With BEEF-vdW, we obtain for Rb4AuBr3 in Cmmm an energy of formation of -1.6 eV/atom.

Calculations on BaPtH2 in R-3m with RPA@r2SCAN yield an energy of formation of -0.6 eV/atom.

Calculations on KInS in Pnma with SCAN+rVV10 (remark: doubtful: it includes the strain energy of another functional's geometry) yield an energy of formation of -0.7 eV/atom.

With r²SCAN, we obtain for PdAuZn in Cm an energy of formation of -0.4 eV/atom.

Calculations on KLi2VO4 in I-42m with BLYP (remark: doubtful: it includes the strain energy of another functional's geometry) yield an energy of formation of -2.4 eV/atom.

Calculations on MgAuAl in Cmcm with PBEsol yield an energy of formation of -0.4 eV/atom.

With PBEsol, we obtain for Sn5Si7 in P3m1 an energy of formation of 0.2 eV/atom.

With SevenNet-0 (machine-learned potential), we obtain for Ba4In2AlGaO10 in Imm2 an energy of formation of -2.4 eV/atom.

With PBEsol, we obtain for Sr4SbTe2Cl in I4/mmm an energy of formation of -1.7 eV/atom.

Calculations on Sc4In3N7 in R3m with PET-OMat-S (machine-learned potential) yield an energy of formation of -1.0 eV/atom.

With PBEsol, we obtain for MgFePt2 in P4/mmm an energy of formation of -0.5 eV/atom.

With r2SCAN+rVV10, we obtain for BaTiAs2O8 in P-3m1 an energy of formation of -2.3 eV/atom.

Calculations on ordered Si2.5Ge1.5C in Cm with LDA yield an energy of formation of 0.2 eV/atom.

Calculations on Ra3Sr3Te2O4 in P-1 with r²SCAN yield an energy of formation of -2.4 eV/atom.

With r²SCAN, we obtain for Ta3Rh5 in Amm2 an energy of formation of -0.5 eV/atom.

Calculations on Rb4AuHCl2 in P2/m with PBEsol yield an energy of formation of -1.0 eV/atom.

With MACE-MPA-0 (machine-learned potential), we obtain for Gd6TeO12 in R-3 an energy of formation of -3.2 eV/atom.

Calculations on Fr4AgBr3 in Cmmm with HSE06 yield an energy of formation of -1.4 eV/atom.

Calculations on La2RhPtGa6 in Amm2 with LDA (remark: doubtful: it includes the strain energy of another functional's geometry) yield an energy of formation of -0.8 eV/atom.

Calculations on LaCu2BiO2Se2 in P4mm with r²SCAN yield an energy of formation of -1.5 eV/atom.

With r²SCAN, we obtain for LaNiSiN in P4/nmm an energy of formation of -1.2 eV/atom.

Calculations on Sn3Ge3S3Te2Se in Cm with PBEsol yield an energy of formation of -0.3 eV/atom.

Calculations on RbNaLi2Te2 in P4mm with r2SCAN+D3(BJ) yield an energy of formation of -1.2 eV/atom.

Calculations on ZrSnSe3Te in P3m1 with OFR2 (remark: doubtful: it includes the strain energy of another functional's geometry) yield an energy of formation of -0.8 eV/atom.